First-principles data

RbSnPS4 in P21/m
functional: r²SCAN+rVV10 shifted to the HSE06 gap
refractive index at long wavelengths: 2.43
electronic permittivity: 5.91
refractive index at 589 nm: 2.64
birefringence at long wavelengths: 0.127
birefringence at 589 nm: 0.240
onset of direct absorption at 1 per μm: 2.51 eV